Calculated properties

DFT-PBE predicts that the (110) surface of L10 NiFe [P4/mmm] (7.1 Å film) has a mean distance to the nearest neighbour of 2.470 Å, a distance between the film's outermost nuclei of 5.287 Å and a shortest distance between two atoms of 2.462 Å.
DFT-PBE gives the (110) face of CsTlClI [P4mm] (10.6 Å film) a mean distance to the nearest neighbour of 3.214 Å, a distance between the film's outermost nuclei of 7.036 Å and a shortest distance between two atoms of 2.898 Å.
DFT (LDA) predicts that the (100) face of Cr3Fe2 [C2/m] (17.1 Å film) has a mean distance to the nearest neighbour of 2.293 Å, a distance between the film's outermost nuclei of 15.50 Å and a shortest distance between two atoms of 2.143 Å.
DFT-PBE predicts that the (11-20) face of Nb3VN4 [P-6m2] (5.8 Å film) has a mean distance to the nearest neighbour of 2.056 Å, a distance between the film's outermost nuclei of 4.264 Å and a shortest distance between two atoms of 1.913 Å.